Computed values

Q: What does r²SCAN give for monoclinic In₃Nb₄Sc₂C₃ (space group C2/c, No. 15)?
A: The average QTAIM charge of Sc is 1.57 e, the average QTAIM charge of Nb is 1.24 e, the average QTAIM charge of In is -0.73 e and the average QTAIM charge of C is -1.97 e.